Calculated properties

[SOGGA11] cubic InMgNiPd in F-43m: V/N = 17 Å³/atom